Computed values

* hexagonal sodium phosphide(0001), film 17.7 angstroms in thickness: PBE electron affinity χ 2.2 eV